First-principles data

(112̄0) trigonal AsB₂Sb surface [P3m1], 7.1 Å slab | SevenNet-0+D3(BJ) (machine-learned potential) | surface energy 1.16 J/m2
(0001) hexagonal close-packed nickel surface, 16.1 Å slab | ADP (force field) | surface energy 1.92 J/m2; vs observed: Ni (Fm-3m): mean surface energy 2.28 J/m² (solid-vapor surface)
(010) monoclinic Ge₂STe surface [Cm], 17.9 Å slab | PET-MAD-S 1.6 (machine-learned potential) | surface energy 0.33 J/m2
(100) tetragonal lanthanum aluminium oxide surface [I4/mcm], 8.1 Å slab | LDA | surface energy 1.68 J/m2
(010) orthorhombic GeNiPdSi surface [Pmn2₁], 5.7 Å slab | PBE | surface energy 1.22 J/m2
SnSiO4 [Cmmm], (010) surface, 9.7 Å film | PBEsol | surface energy 1.35 J/m2
(112̄0) rhombohedral Al₄CoRu surface [R3̄m], 8.1 Å slab | SevenNet-l3i5 (machine-learned potential) | surface energy 1.23 J/m2
(112̄0) trigonal Al₆CoCu₂Ni surface [P3m1], 8.1 Å slab | PET-OMat-S (machine-learned potential) | surface energy 1.47 J/m2
(110) orthorhombic Ge₂Si₂TiZr surface [F222], 6.6 Å slab | PBE | surface energy 1.50 J/m2
(010) orthorhombic CoFe₃NiPd surface [Amm2], 5.3 Å slab | EAM (force field) | surface energy 1.72 J/m2
InGa5P3As3 [P31m], (10-10) surface, 6.0 Å film | PET-OMat-S (machine-learned potential) | surface energy 0.53 J/m2
(0001) hexagonal Ag₃Au surface [P6₃/mmc], 7.1 Å slab | PBEsol | surface energy 1.02 J/m2
(110) tetragonal AlCu surface [P4/mmm], 5.9 Å slab | PBEsol | surface energy 1.29 J/m2
(100) tetragonal Cu₂Se₂Tl surface [I4/mmm], 5.7 Å slab | PBE (remark: doubtful: it includes the strain energy of another functional's geometry) | surface energy 0.28 J/m2
Ga5P4As [Cm], (010) surface, 3.9 Å film | MACE-MPA-0+D3(BJ) (machine-learned potential) | surface energy 0.89 J/m2
(010) monoclinic Al₂GeO₇Si surface [Cm], 11.8 Å slab | r2SCAN (remark: doubtful: it includes the strain energy of another functional's geometry) | surface energy 1.89 J/m2
rhombohedral potassium hexafluorobromate(V) [R3̄], (112̄0) surface, 3.8 Å slab | PBEsol | surface energy 0.07 J/m2
VAl [P4/mmm], (110) surface, 11.3 Å film | PBE | surface energy 1.81 J/m2
(110) aluminium arsenide surface, 12.2 Å slab | rSCAN (remark: doubtful: it includes the strain energy of another functional's geometry) | surface energy 0.85 J/m2
(112̄0) rhombohedral Al₂As₅B₃ surface [R3m], 3.6 Å slab | PET-OMAD-S (machine-learned potential) | surface energy 0.62 J/m2
MgGePAs [R3m], (11-20) surface, 4.0 Å film | PET-OMat-S (machine-learned potential) | surface energy 0.28 J/m2
(112̄0) delafossite CuO₂Rh surface, 9.2 Å slab | PBEsol | surface energy 1.41 J/m2
(101) tetragonal As₂Cu₂Sr surface [I4/mmm], 3.9 Å slab | PET-MAD-S 1.6 (machine-learned potential) | surface energy 0.82 J/m2
(100) tetragonal dimanganese antimonide surface [P4/nmm], 3.9 Å slab | RPBE (remark: not the ground state; doubtful: it includes the strain energy of another functional's geometry) | surface energy 0.76 J/m2
(112̄0) ferroelectric lithium metaniobate surface, 5.1 Å slab | PET-OMAD-S (machine-learned potential) | surface energy 0.98 J/m2
Tl3Pb [P63/mmc], (0001) surface, 11.2 Å film | PBE (remark: doubtful: it includes the strain energy of another functional's geometry) | surface energy 0.19 J/m2
(010) orthorhombic In₂N₅Sc₃ surface [Immm], 6.8 Å slab | r2SCAN | surface energy 1.16 J/m2
Nb2O5 [Pmmn], (010) surface, 12.9 Å film | r2SCAN+rVV10 | surface energy 0.95 J/m2
(112̄0) rhombohedral In₂PSb surface [R3m], 6.7 Å slab | PET-OMAD-S (machine-learned potential) | surface energy 0.49 J/m2
(100) tetragonal Li₂Sn₅ surface [P4/mbm], 15.3 Å slab | PBEsol | surface energy 0.57 J/m2
ScGaAlN3 [P3m1], (11-20) surface, 6.4 Å film | PBEsol | surface energy 1.67 J/m2
In2GaSb3 [Imm2], (100) surface, 9.0 Å film | PET-OMat-S (machine-learned potential) | surface energy 0.37 J/m2